r²SCAN run on thallium gallium oxide TlGa3O6 in Cm, no. 8, temperature: 300, carriers: electrons, doping: 19 finished: ratio of the maximum n-type power factor along the best axis to the worst-axis power factor at the same carrier concentration (AMSET, 300 K) = 1.1, peak dimensionless figure of merit for electron carriers at room temperature with an assumed phonon thermal conductivity κph = 0.09, deformation potential Ξ of the conduction band = 5.4 eV, electronic relative permittivity εel provided to AMSET = 4.4, static dielectric constant εs (AMSET input) = 12.4, effective phonon energy for polar optical scattering = 55 meV
r²SCAN run on indium gallium oxide InGa3O6 in Cm, no. 8, temperature: 300, carriers: electrons, doping: 19 finished: ratio of the maximum n-type power factor along the best axis to the worst-axis power factor at the same carrier concentration (AMSET, 300 K) = 1.0, peak dimensionless figure of merit for electron carriers at room temperature with an assumed phonon thermal conductivity κph = 0.09, deformation potential Ξ of the conduction band = 6.4 eV, electronic relative permittivity εel provided to AMSET = 3.9, static dielectric constant εs (AMSET input) = 10.9, effective phonon energy for polar optical scattering = 61 meV
r²SCAN run on c-Hf3N4, temperature: 300, carriers: electrons, doping: 19 finished: ratio of the maximum n-type power factor along the best axis to the worst-axis power factor at the same carrier concentration (AMSET, 300 K) = 1.0, peak dimensionless figure of merit for electron carriers at room temperature with an assumed phonon thermal conductivity κph = 0.43, deformation potential Ξ of the conduction band = 1.2 eV, electronic relative permittivity εel provided to AMSET = 10.1, static dielectric constant εs (AMSET input) = 40.1